freestanding 1T-SnS2 monolayer with one Cr adatom
functional: r2SCAN+rVV10 + SOC
remark: the adatom has sunk in, nearly as a split interstitial; such values missed their lab check
donor level (0/1+) above Ev: 1.05 eV
donor level (0/1+) below Ec: 0.90 eV
Fermi-level position of the +1/0 charge-state transition, with the vacuum level as zero: -6.06 eV

atomic F on the Si-terminated C49-TiSi2(021) surface, axes a < c < b, the most weakly bound atom of an adsorbed layer of 9.8 F atoms/nm² (8 per cell), with the others left on the surface, most stable site
functional: rev-vdW-DF2
remark: the real surface would probably be partly covered by its own adatoms
signed vertical distance of F above the clean slab's top atoms: 0.68 angstrom
F–Si nearest-neighbour distance: 1.71 angstrom
distance from F to its nearest F neighbor in the adlayer: 2.38 angstrom
Bader charge on F: -0.85 e

am-InGaZnO4, O atom (neighbours Ga at 1.77 Å (which has 4 O), Ga at 1.82 Å (4 O); 3.6 Å from the defect) at an O vacancy with one H 2.1 Å away (charge -1; as H on metal; the missing O was bonded to 1 Ga and 2 Zn; the metals nearest to the vacant site are Zn at 1.4 Å, Ga at 1.6 Å, Zn at 2.8 Å, Zn at 3.4 Å and Zn at 3.6 Å)
functional: DFT (r2SCAN)
remark: not checked against measurements; a learned potential made the glass; metals trap two of the electrons, and in HSE06 such forms are almost never as stable as charge +1; without the cell's charged background, about 0.2 eV higher per unit of positive charge; with the core hole its sign may differ
O 1s BE shift (initial state only) vs. mean O BE of the defect-free film: -0.49 eV
initial-state contribution to the O 1s binding energy shift, referenced to the same atom with no defect present: -0.74 eV

H out-diffusion at the Rh(100) surface, H coverage 15.5 atoms/nm² (9 per cell), most weakly bound atom moving from its most stable subsurface site (depth ≤ 2.15 Å) to its most stable surface site, the rest staying adsorbed
functional: rev-vdW-DF2
remark: not checked against measurements
overall electronic energy barrier (w/o ZPVE): 0.24 eV
zero-point energy correction to the barrier: 0.06 eV
preexponential factor A at 300 °C: 6.2e+12 s⁻¹

cubic AuCu3 [Pm-3m, #221], cleavage along the (100) plane, L1_2 phase
functional: DFT (r2SCAN)
remark: this method missed its lab check; leaves out plastic flow and lattice trapping
ideally brittle (Griffith) mode I toughness, minimised over crack front orientation: 0.69 MPa m^0.5
ideally brittle (Griffith) mode I toughness, maximised over crack front orientation: 0.72 MPa m^0.5

monolayer of AlInS3 adopting the α-In2Se3 structure, layer sequence S–In–S–Al–S from top to bottom, reversed form (fourfold metal above) on the polar form's lattice, polar form being the one with its fourfold metal below
functional: HSE06 on r2SCAN+rVV10 geometries
remark: not checked against measurements
K-point valence band edge referenced to the upper vacuum level: -6.157 eV
E_CBM at Γ w.r.t. the vacuum above the top surface: -3.531 eV

orthorhombic IrSi [Pnma, #62], ruthenium interstitial
functional: RPBE on r2SCAN geometries
remark: not checked against measurements
Ru defect formation energy (reference: elemental bulk Ru): 2.04 eV

m-ZrO2, chlorine replacing oxygen, charge state 0, 3-fold coordinated O site, C1 symmetry
functional: PBEsol at r2SCAN's lattice
average distance between the defect Cl atom and 2 neighboring Zr atoms: 2.433 angstrom

silanol-terminated SiO2(101) in the α-cristobalite structure, αOH = 4.9 OH/nm² (single silanols only), reaction O-GaEt2* + O3 → O-GaEt(CH2CH2-OOOH)* (oxidant's insertion; following O-H* + GaEt3 → O-GaEt2* + C2H6; the grafted Ga is bonded to one O and one OH of the surface), surface supercell of 1.63 nm²
functional: ωB97M-V//r2SCAN+rVV10
remark: not checked against measurements; a higher saddle may lie on the way; a lower path may exist; one determinant describes ozone poorly
saddle-point energy relative to the separated reactants: 0.40 eV
activation energy of the reverse reaction: 2.86 eV

Ga-Zn-O in the amorphous phase (Ga:Zn at. ratio 1:5), O atom (bonded to 1 Ga and 3 Zn; 3.30 Å from the defect) at interstitial H (charge -1; as H on metal; nearest metals Zn at 1.6 Å, Ga at 2.6 Å, Zn at 2.7 Å, Zn at 3.0 Å and Ga at 3.0 Å)
functional: DFT (r2SCAN)
remark: not checked against measurements; a learned potential made the glass; usually not the lowest form at this charge; includes a lasting rearrangement of the glass; without the cell's charged background, about 0.2 eV higher per unit of positive charge; with the core hole its sign may differ
O 1s BE shift (initial state only) vs. mean O BE of the defect-free film: -0.37 eV
initial-state contribution to the O 1s binding energy shift, referenced to the same atom with no defect present: 0.03 eV

unpassivated Si(100) reconstructed into asymmetric dimers with p(2×2) periodicity, band of the antisymmetric deformation of CH3 bonded to C (mixed with the antisymmetric deformation of CH3 bonded to N; scissor of CH2 bonded to C and N; 8 modes per cell) at the reacting site after the step Hf(NEtMe)4 → Hf(NEtMe)3* + NEtMe*, simulation cell of 1.2 nm²
functional: rev-vdW-DF2
remark: not checked against measurements; the product may have lower forms
out-of-plane IR intensity per cell: 1.3 km/mol

Zn-doped 4H-SiC (P6₃mc, 1.3×10²¹ cm⁻³, 2.78% of C sites substituted), uncharged dopants in a regular array, each on a hexagonal site next to 4 silicon atoms, r2SCAN lattice as before doping, 3m symmetry at the dopant, SOC ignored
functional: DFT (r2SCAN)
remark: not checked against measurements; another form is close in energy, and other methods may prefer it
calculated first moment of the Zn p gap-state energy referenced to the VBM: 1.54 eV
calculated low-energy edge of the Zn p gap level, E − EV: 1.05 eV
calculated top of the Zn p level in the gap, above the valence band edge: 2.19 eV
occupation of the Zn p level between the VBM and CBM: 69 %
Zn character of the Zn p-like in-gap state: 29 %

structurally amorphous Ru72Ta18C10, generated by the melt-quench method, ionic motion neglected
functional: LDA + Kubo-Greenwood on PBEsol geometries
remark: the same calculation in r2SCAN missed its lab check on glasses; a learned potential made the glass
residual electrical resistivity ρ_res: 123 uOhm cm

bare, unpassivated (0001) surface of the α polymorph of Al2O3, F atom (bonded to Si) of intact adsorbed SiF2, adsorbed at a surface density of 0.73 × 10¹⁴ per cm²
functional: r2SCAN+rVV10
remark: partly dissociated, with a bond stretched by over 18%; at best metastable, as a reacted form is lower
length of the F–Si bond: 1.61 angstrom
perpendicular height above the outermost heavy atom of the adsorbate-free substrate: 2.2 angstrom

homogeneous gas-phase protolytic reaction between Sn(CH3)4 and CH3OH producing Sn(CH3O)(CH3)3 and CH4
functional: PBE0-D3(BJ)//ωB97X-D3(BJ)
remark: the same calculation in ωB97M-V missed its lab check on activation energies
H(TS) − H(separated reactants) at 298 K on the singlet (S = 0) surface: 123.6 kJ mol⁻¹

gas-phase protolysis Rh(hfac)(CO)2 + CH3CH(CH3)OH → Rh(CH3CH(CH3)O)(CO)2 + Hhfac, Hhfac: hexafluoroacetylacetone (enol), hfac: hexafluoroacetylacetonate
functional: transition-state theory with Eckart tunneling on PW6B95-D3(BJ)//ωB97X-D3(BJ)
remark: the same calculation in ωB97M-V missed its lab check on rates; a lower saddle may exist
log10 of the bimolecular rate constant in cm³/(molecule·s) at 100 °C (high-pressure limit): -34.6
log10 of the bimolecular rate constant in cm³/(molecule·s) at 200 °C (high-pressure limit): -30.6
log10 of the bimolecular rate constant in cm³/(molecule·s) at 300 °C (high-pressure limit): -28.0
log10 of the bimolecular rate constant in cm³/(molecule·s) at 400 °C (high-pressure limit): -26.1